| Formula | Symmetry | System | Method | Remark | Result |
|---|---|---|---|---|---|
| amorphous indium gallium zinc oxide with an atomic ratio of In:Ga:Zn = 1:3:2 | - | O atom (bonded to 2 In and 1 Ga at 1.80 to 2.20 Å), defect-free quenched configuration #5 | LAK on r2SCAN geometries | such values missed their lab check; a learned potential made the glass | oxygen-17 quadrupolar coupling C_Q 3.94 MHz |
| amorphous indium gallium zinc oxide with an atomic ratio of In:Ga:Zn = 3:1:2 | - | Zn atom (bonded to 4 O; 3.82 Å from the defect) at an O vacancy holding one H (charge +1; as H on metal; the missing O was bonded to 2 In, 1 Ga and 1 Zn; nearest metals In at 2.0 Å, In at 2.2 Å, Ga at 2.3 Å, Zn at 2.9 Å and Ga at 3.3 Å) | r²SCAN | not checked against measurements; a learned potential made the glass; without the cell's charged background, about 0.2 eV higher per unit of positive charge; with the core hole its sign may differ | initial-state Zn 1s core-level binding energy shift relative to the Zn average in the defect-free film -0.18 eV; initial-state zinc 1s core-electron binding energy minus that of the same atom without the defect 0.26 eV |
| La2InGe2 | P4/mbm | r2SCAN structure | PBEsol + Boltzmann transport with a constant mean free path | the same calculation in r2SCAN missed its lab check; the mean Hall coefficient's sign depends on the scattering that is assumed; so anisotropic that a polycrystal's value can lie far from the mean | apparent carrier concentration from the magnitude of the mean Hall coefficient at 295 K 4.51 ×10²² cm⁻³; Hall mobility at 295 K normalized to a 1 nm mean free path 0.598 cm²/(V s) |
| cleavage of the Si-N bond in Si(NH₂)₂F-NHSiH₃ (Si3N4 cluster model) by aqueous HF in the presence of acetic acid | - | 3 additional explicit water molecules, 1 M preassociated etchant, associative pathway | r2SCAN-D4/SMD//B3LYP-D4 | this method missed its lab check; probably overstates the barrier, as another protonated group would leave first; ωB97M-V's Si-N barriers are far below those from measured etch rates | effective activation Gibbs energy at 25 °C (maximum rise above the lowest preceding minimum, reactants and off-path minima included) 46.8 kJ/mol; log10 of the Eyring rate constant per bond (s⁻¹) at 25 °C and 1 M preassociated etchant 4.6 |